Simulation summary

orthorhombic MoPt<sub>2</sub>(001) slab (Immm, orthorhombic), 8.4 Å thick by DFT (PBE) -> mean distance to the nearest neighbour 2.718 Å, distance between the film's outermost nuclei 6.789 Å, shortest distance between two atoms 2.695 Å
HfTa2ZrNbC5 (Imm2), (010) surface, 6.8 Å film by DFT (PBEsol) -> mean distance to the nearest neighbour 2.187 Å, distance between the film's outermost nuclei 4.656 Å, shortest distance between two atoms 2.062 Å
cubic PdAu(110) slab (Pm-3m, cubic), 6.8 Å thick by DFT (PBE) -> mean distance to the nearest neighbour 2.776 Å, distance between the film's outermost nuclei 4.560 Å, shortest distance between two atoms 2.765 Å
Sr2N (R-3m), (11-20) surface, 7.6 Å film by DFT (PBEsol) -> mean distance to the nearest neighbour 2.366 Å, distance between the film's outermost nuclei 5.859 Å, shortest distance between two atoms 2.329 Å
rhombohedral Cd<sub>3</sub>HgZnTe<sub>5</sub>(11-20) slab (R3m, rhombohedral), 6.9 Å thick by DFT (PBE) -> mean distance to the nearest neighbour 2.768 Å, distance between the film's outermost nuclei 5.116 Å, shortest distance between two atoms 2.620 Å
trigonal MgCdZnO<sub>3</sub>(11-20) slab (P3m1, trigonal), 6.3 Å thick by DFT (PBE) -> mean distance to the nearest neighbour 1.988 Å, distance between the film's outermost nuclei 5.252 Å, shortest distance between two atoms 1.913 Å
tetragonal NbP(100) slab (I4<sub>1</sub>md, tetragonal), 6.7 Å thick by DFT (PBE) -> mean distance to the nearest neighbour 2.459 Å, distance between the film's outermost nuclei 5.286 Å, shortest distance between two atoms 2.405 Å
rhombohedral ZrTiN<sub>2</sub>(11-20) slab (R-3m, rhombohedral), 4.7 Å thick by DFT (PBE) -> mean distance to the nearest neighbour 2.121 Å, distance between the film's outermost nuclei 3.046 Å, shortest distance between two atoms 2.039 Å
monoclinic InSe (C2/m), sheet, 3 layers by r²SCAN+D3(BJ) -> mean distance to the nearest neighbour 2.665 Å, height between the outermost atoms 12.69 Å, mean spacing of the layers 4.723 Å
trigonal InAl<sub>2</sub>P<sub>3</sub> (P3m1, trigonal), 2D sheet, 2 ML by rVV10 -> mean distance to the nearest neighbour 2.558 Å, height between the outermost atoms 20.23 Å, mean spacing of the layers 11.17 Å
tetragonal LuOs<sub>2</sub>Si<sub>2</sub>(100) slab (I4/mmm, tetragonal), 6.2 Å thick by DFT (PBEsol) -> mean distance to the nearest neighbour 2.493 Å, distance between the film's outermost nuclei 4.266 Å, shortest distance between two atoms 2.316 Å
cubic MoCoSi(110) slab (F-43m, cubic), 9.8 Å thick by DFT (PBE) -> mean distance to the nearest neighbour 2.332 Å, distance between the film's outermost nuclei 8.040 Å, shortest distance between two atoms 2.245 Å
orthorhombic Ge<sub>2</sub>NBr (Pmn2<sub>1</sub>, orthorhombic), 2D sheet, 1L by rev-vdW-DF2 -> mean distance to the nearest neighbour 2.177 Å, height between the outermost atoms 7.972 Å, lattice constant a 3.463 Å, lattice constant b 4.195 Å
rhombohedral In<sub>4</sub>AlP<sub>3</sub>As<sub>2</sub>(11-20) slab (R3m, rhombohedral), 6.3 Å thick by DFT (PBE) -> mean distance to the nearest neighbour 2.520 Å, distance between the film's outermost nuclei 4.944 Å, shortest distance between two atoms 2.330 Å
hexagonal La<sub>2</sub>O<sub>2</sub>S(10-11) slab (P-3m1, trigonal), 9.3 Å thick by DFT (r2SCAN) -> mean distance to the nearest neighbour 2.490 Å, distance between the film's outermost nuclei 7.642 Å, shortest distance between two atoms 2.301 Å
orthorhombic YCoC<sub>2</sub>(010) slab (Amm2, orthorhombic), 9.0 Å thick by DFT (PBE) -> mean distance to the nearest neighbour 1.798 Å, distance between the film's outermost nuclei 7.914 Å, shortest distance between two atoms 1.336 Å
hexagonal Pt<sub>2</sub>Si<sub>3</sub>(0001) slab (P6<sub>3</sub>/mmc, hexagonal), 18.1 Å thick by DFT (PBE) -> mean distance to the nearest neighbour 2.460 Å, distance between the film's outermost nuclei 16.15 Å, shortest distance between two atoms 2.367 Å
rutile HfO2 (P42/mnm), (100) surface, 7.3 Å film by DFT (PBE) -> mean distance to the nearest neighbour 2.010 Å, distance between the film's outermost nuclei 6.819 Å, shortest distance between two atoms 1.984 Å
tetragonal La<sub>2</sub>Bi(100) slab (I4/mmm, tetragonal), 6.9 Å thick by DFT (PBEsol) -> mean distance to the nearest neighbour 3.311 Å, distance between the film's outermost nuclei 5.777 Å, shortest distance between two atoms 3.265 Å
Si3C2Ge (I-4m2), (100) surface, 6.5 Å film by DFT (PBEsol) -> mean distance to the nearest neighbour 1.945 Å, distance between the film's outermost nuclei 5.688 Å, shortest distance between two atoms 1.821 Å
trigonal AuCuSn<sub>2</sub>(10-10) slab (P-3m1, trigonal), 7.5 Å thick by DFT (PBE) -> mean distance to the nearest neighbour 2.677 Å, distance between the film's outermost nuclei 5.691 Å, shortest distance between two atoms 2.659 Å
hexagonal Li<sub>5</sub>Mg(11-20) slab (P-6m2, hexagonal), 7.7 Å thick by DFT (PBEsol) -> mean distance to the nearest neighbour 2.983 Å, distance between the film's outermost nuclei 6.662 Å, shortest distance between two atoms 2.959 Å
hexagonal K<sub>2</sub>CdZnBi<sub>2</sub>(11-20) slab (P-6m2, hexagonal), 7.2 Å thick by DFT (PBEsol) -> mean distance to the nearest neighbour 2.952 Å, distance between the film's outermost nuclei 5.527 Å, shortest distance between two atoms 2.586 Å
GdScO3 (Pnma), (001) surface, 10.9 Å film by DFT (PBEsol) -> mean distance to the nearest neighbour 2.092 Å, distance between the film's outermost nuclei 9.736 Å, shortest distance between two atoms 1.987 Å
Pb2SSe (R-3m), (11-20) surface, 6.5 Å film by DFT (PBE) -> mean distance to the nearest neighbour 2.939 Å, distance between the film's outermost nuclei 4.299 Å, shortest distance between two atoms 2.901 Å
phenacite-type Ge<sub>3</sub>N<sub>4</sub>(0001) slab, 7.8 Å thick by DFT (PBE) -> mean distance to the nearest neighbour 1.813 Å, distance between the film's outermost nuclei 6.905 Å, shortest distance between two atoms 1.741 Å
monoclinic GaScO<sub>3</sub>(100) slab (C2/m, monoclinic), 19.0 Å thick by DFT (PBE) -> mean distance to the nearest neighbour 1.905 Å, distance between the film's outermost nuclei 16.83 Å, shortest distance between two atoms 1.843 Å
MnVO4 (P21/c), (001) surface, 9.8 Å film by DFT (PBE) -> mean distance to the nearest neighbour 1.812 Å, distance between the film's outermost nuclei 8.962 Å, shortest distance between two atoms 1.723 Å
monoclinic Sn<sub>4</sub>S<sub>3</sub>Se<sub>5</sub> (Pm, monoclinic), 2D sheet, 2 ML by PBE+D3(BJ) -> mean distance to the nearest neighbour 2.651 Å, height between the outermost atoms 9.247 Å, mean spacing of the layers 5.975 Å
CdGeAs2, (110) film, about 8 Å thick (on the ordered crystal's own axes), with Bi for the outermost As by DFT (PBEsol) -> mean distance to the nearest neighbour 2.503 Å, height between the outermost atoms 8.048 Å, distance from a replaced site to the nearest atom of the rest of the film 2.621 Å
trigonal InAl<sub>2</sub>As<sub>3</sub>(11-20) slab (P3m1, trigonal), 8.3 Å thick by DFT (PBE) -> mean distance to the nearest neighbour 2.494 Å, distance between the film's outermost nuclei 7.157 Å, shortest distance between two atoms 2.448 Å
L12 NbRu<sub>3</sub>(111) slab (Pm-3m, cubic), 11.2 Å thick by DFT (PBE) -> mean distance to the nearest neighbour 2.667 Å, distance between the film's outermost nuclei 8.850 Å, shortest distance between two atoms 2.621 Å